vacancy-ordered double perovskite Rb2MoCl6: theory against experiment

### Lattice constant a
| source | value | notes |
|---|---|---|
| GGA-PBE | 10.27 Å | calculated |
| GGA-PBEsol | 9.876 Å | calculated |
| lab | 9.99 Å | K2PtCl6 type, X-ray powder diffraction |

### Formation energy
| source | value | notes |
|---|---|---|
| PET-OMat-S (machine-learned potential) | -1.616 eV/atom | calculated |
| r²SCAN | -1.721 eV/atom | calculated |
| GGA-PBE | -1.476 eV/atom | calculated |
| lab | -1479 kJ/mol, or -1.703 eV/atom | formation enthalpy, single crystal, 298 K |